Computed values

With PBEsol+DMFT, we obtain for RuSi (space group Pnma) a largest paramagnetic-state d-shell local moment at long times of 0.095 μB, a largest instantaneous d-shell moment m_inst of 1.437 μB and a m*/m_band of 1.150.

With PBEsol+DMFT, we obtain for tetragonal SrFeCoSi2 (space group I-4m2, #119) a largest paramagnetic-state d-shell local moment at long times of 0.282 μB, a largest instantaneous d-shell moment m_inst of 1.697 μB and a m*/m_band of 1.320.

Calculations on orthorhombic W2RuNi (space group Pmm2, #25) with PBEsol+DMFT yield a largest paramagnetic-state d-shell local moment at long times of 0.088 μB, a largest instantaneous d-shell moment m_inst of 1.515 μB and a m*/m_band of 1.128.

With PBEsol+DMFT, we obtain for tetragonal Hf3NbCN2 (space group I4mm, #107) a largest paramagnetic-state d-shell local moment at long times of 0.106 μB, a largest instantaneous d-shell moment m_inst of 1.642 μB and a m*/m_band of 1.038.